First-principles data

Crystal  Case  Theory  Remark  ¹⁷O quadrupole coupling constant (C_Q) [MHz]
low-density a-InGaZnO4 (ρ = 5.53 g/cm³)  O atom (bonded to 2 Ga and 1 Zn; 2.94 Å from the defect) at an O vacancy holding one H (charge +1; as H on metal; the missing O was bonded to 1 In and 2 Ga; nearest metals Ga at 1.8 Å, Ga at 1.8 Å, In at 2.2 Å, Zn at 3.4 Å and In at 3.4 Å)  LAK on r²SCAN geometries  such values missed their lab check; a learned potential made the glass  4.92